{"formula": "IrTi₃ (110) surface", "sg": "#225", "case": "8.8 Å film", "xc": "rMS-RPBEl", "density of states within about 0.2 eV of the Fermi energy [states/eV per atom]": 1.529}